According to RPBE, the (110) face of Mn-Co compound Mn5Co3 (P4/mmm, tetragonal) (slab: large) has a ΔE_O (RPBE) of -0.892 eV.
At the PBE0 level, Mg8NiSc15O32 (C2/m) shows a mean atomic volume of 11.8 Å³/atom.
At the G0W0 from r²SCAN (with r²SCAN's spin-orbit coupling added) level, Rb4Au6Se3S2 (P31m, trigonal) shows a theoretical lowest direct energy gap at the G0W0 level including spin–orbit interaction of 3.36 eV and a theoretical difference between the direct and fundamental band gaps (G0W0+SOC) of 0.05 eV.
At the r²SCAN+rVV10 level, the Ta-W compound Ta5W3 (P4/mmm, tetragonal) shows a net magnetization of 0.00 μ_B/atom.
According to HSE06 hybrid DFT, Cu2CdGeTe3Se (Cm, monoclinic) has a valence-band Nv*K* at the HSE06 level of 0.9, a HSE06 hole effective mass along the lightest direction of 0.25 m0, a maximum effective mass of holes over all directions with the HSE06 hybrid functional of 0.87 m0, a minimum vertical separation between the two highest valence bands near the VBM (HSE06) of 0.06 eV, an assured hole complexity factor calculated with the HSE06 hybrid functional of 0.9 and an assured HSE06 hole DOS effective mass of 0.42 m0.
At the r2SCAN meta-GGA level, Pd5BiSe2 (I4/mmm) shows a mean atomic volume of 19.8 Å³/atom.
At the r²SCAN+rVV10 level, the (10-14) surface of LaCuO3 (R-3c) shows a specific surface energy of 1.46 J/m2.
According to r2SCAN meta-GGA, the (110) surface of Mo3Ir (Pm-3n) has a WF of 4.30 eV.